Simulation summary

## Sc4NiRu2In in R-3m
DFT-r2SCAN results
mean Bader charge (Sc): 1.49 e
mean Bader charge (Ni): -1.30 e
mean Bader charge (Ru): -1.89 e
mean Bader charge (In): -0.88 e

## Y4Pt2In5 in P2/m
DFT-r2SCAN results
mean Bader charge (Y): 1.65 e
mean Bader charge (Pt): -1.74 e
mean Bader charge (In): -0.62 e

## Mg8Rh2Au in C2/m
DFT-r2SCAN results
mean Bader charge (Mg): 1.46 e
mean Bader charge (Rh): -4.14 e
mean Bader charge (Au): -3.41 e

## NiMnSe3 in R-3
DFT-r2SCAN results
mean Bader charge (Ni): 0.63 e
mean Bader charge (Mn): 1.14 e
mean Bader charge (Se): -0.59 e

## Cu3PTe4 in Pmn21
r2SCAN+rVV10 results
mean Bader charge (Cu): 0.19 e
mean Bader charge (P): -0.22 e
mean Bader charge (Te): -0.09 e

## ZrTiInN in P-3m1
DFT-r2SCAN results
mean Bader charge (Zr): 1.42 e
mean Bader charge (Ti): 1.43 e
mean Bader charge (In): -0.88 e
mean Bader charge (N): -1.96 e

## C15H9BrClN2O3Re in P-1
r2SCAN+rVV10 results
mean Bader charge (N): -1.32 e
mean Bader charge (H): 0.10 e
mean Bader charge (Re): 1.51 e
mean Bader charge (C): 0.32 e
mean Bader charge (O): -1.22 e
mean Bader charge (Br): -0.61 e

## LuSeI in Pmmn
r2SCAN+rVV10 results
mean Bader charge (Lu): 1.92 e
mean Bader charge (Se): -1.28 e
mean Bader charge (I): -0.64 e

## FeAl2(PO4)3 in P1
r2SCAN+U results
mean Bader charge (Fe): 1.97 e
mean Bader charge (Al): 2.60 e
mean Bader charge (P): 3.93 e
mean Bader charge (O): -1.58 e

## GaMo4Se4S4 in F-43m
DFT-r2SCAN results
mean Bader charge (Ga): 1.07 e
mean Bader charge (Mo): 1.20 e
mean Bader charge (Se): -0.75 e
mean Bader charge (S): -0.72 e

## YCuZnAl in F-43m
DFT-r2SCAN results
mean Bader charge (Y): 1.50 e
mean Bader charge (Cu): -1.00 e
mean Bader charge (Zn): -0.87 e
mean Bader charge (Al): 0.37 e

## YbFe5P3 in Pnma
DFT-r2SCAN results
mean Bader charge (Yb): 1.42 e
mean Bader charge (Fe): 0.43 e
mean Bader charge (P): -1.19 e